First-principles data

film of TiCr₂ on AlN(0001̄)
functional: r2SCAN meta-GGA
specific interfacial energy: 1.18 J m⁻²

Al₀.₆₈₇₅Ga₀.₃₁₂₅N/In₀.₁₂₅Al₀.₈₇₅N heterojunction, strained to AlN (101̄0)
functional: HSE06 + spin-orbit coupling
remark: this method failed a lab check: barrier for holes
barrier height for holes going from Al₀.₆₈₇₅Ga₀.₃₁₂₅N to In₀.₁₂₅Al₀.₈₇₅N: 0.046 eV